DFT-PBEsol gives diffusion of the pair of substitutional P and a vacancy on Si sites in bulk C11b WSi2 (remark: not checked against measurements) a migration energy of 0.96 eV.
RPBE on r²SCAN geometries gives Bi diffusion via vacancies in diniobium nitride (Nb$_{2}$N) (#162) (substitutional on the Nb site, paired with V_Nb) (remark: not checked against measurements; activation energies built on it missed their lab check) a barrier to migration parallel to the (001) plane of 4.01 eV, an upper-bound activation energy for migration in three dimensions of 4.42 eV and an energy of the highest solute–vacancy exchange transition state above the lowest-energy solute–vacancy pair of 4.01 eV.
DFT-PBEsol gives diffusion of the Al self-interstitial along the (10-14) twin boundary in corundum Al2O3 (charge +3) (remark: the same calculation in r2SCAN missed its lab check; no finite-size charge correction; the two grains differ in potential) a migration barrier along [-12-10] of 2.30 eV, a migration barrier along [-2021] of 1.87 eV and a lowest-direction migration energy relative to bulk of 0.52 eV.
PBEsol on r²SCAN geometries gives Au diffusion via vacancies in Al$_{3}$Ni$_{2}$ (#164) (substitutional on the Al site, paired with V_Al) (remark: not checked against measurements; activation energies built on it missed their lab check) a barrier to migration parallel to the (001) plane of 1.18 eV, an upper-bound activation energy for migration in three dimensions of 1.85 eV and an energy of the highest solute–vacancy exchange transition state above the lowest-energy solute–vacancy pair of 1.18 eV.